Calculated properties

Compound	Space group	Functional	Result	measured
Sn6TeSe2S3	No. 12	r²SCAN+rVV10	energy of formation -0.4 eV per atom	-
Cs2NaGdP2	No. 72	r²SCAN+rVV10	elastic constant (C44) 6.5 GPa; elastic constant (C55) 14.7 GPa; elastic constant (C66) 8.5 GPa	-
Ca3Pd2Au2	No. 12	r2SCAN meta-GGA	width of hyperbolic range 0.00 eV; mean interband ε2 from 800 to 2500 nm 24	-
Cu2GaAlSe4	No. 82	r²SCAN shifted to the HSE06 gap	refractive index at long wavelengths 2.68; electronic permittivity 7.18; refractive index at 589 nm 3.01; birefringence at long wavelengths 0.010; birefringence at 589 nm 0.045; onset of direct absorption at 1 per μm 1.89 eV	CuAl0.5Ga0.5Se2 (alloy, I-42d): electronic permittivity 6.48 (single crystal, in the basal plane, from reflectivity at 3000-4000 cm-1, infrared reflectivity)